First-principles data

Within PBEsol, a Te atom occupying a Cl lattice site (Te_Cl) in cubic Tl2ReCl6 (Fm-3m, No. 225) (1 out of 24) (remark: not the ground state) is found to have a net spin moment of the cell of 11 μB and a largest spin moment on one atom of 1.844 μB.

Within AK13, an Ag atom occupying a Cu lattice site (Ag_Cu) in monoclinic CuWO3F2 (P2_1/m, No. 11) (1 out of 4) (remark: doubtful) is found to have a net spin moment of the cell of 0.000 μB and a largest spin moment on one atom of 0.734 μB.

Within r2SCAN+D3(BJ)-ATM, a neutral Sc vacancy (V_Sc) (site 3 of 5) in monoclinic YSc5AlN7 (Cm, No. 8) (supercell size: 42 atoms) (remark: doubtful: the moment doesn't fit the electron count, so bands are partly filled on this k-mesh) is found to have a net spin moment of the cell of 1.31 μB and a largest spin moment on one atom of 0.622 μB.

Within WC, a neutral O vacancy (site 3 of 4) in LiFeSiO4 (Pc) (28-atom cell) is found to have a net spin moment of the cell of 18 μB and a largest spin moment on one atom of 3.917 μB.

A Ti atom occupying a Sc lattice site (Ti_Sc) in rhombohedral Sc2In2AlN5 (R-3m, No. 166) (1 out of 8) was studied in r2SCAN (remark: doubtful: the moment doesn't fit the electron count, so bands are partly filled on this k-mesh), where its net spin moment of the cell equals 0.687 μB and its largest spin moment on one atom equals 0.414 μB.

Within r2SCAN, Ti substituting for Sc (14-fold site) in Mg4Sc3Ag (P4/mmm) (1 in 12) (remark: doubtful) is found to have a net spin moment of the cell of 1.38 μB and a largest spin moment on one atom of 1.623 μB.

Ca substituting for Na in K2NaInBr4 (P2/m) (1 in 4) was studied in r2SCAN (remark: doubtful: the moment doesn't fit the electron count, so bands are partly filled on this k-mesh), where its net spin moment of the cell equals 0.667 μB and its largest spin moment on one atom equals 0.050 μB.

An Y atom occupying a Ti lattice site (Y_Ti) in α-PbO2-type titanium dioxide (1 out of 8) was studied in r2SCAN, where its net spin moment of the cell equals 1 μB and its largest spin moment on one atom equals 0.234 μB.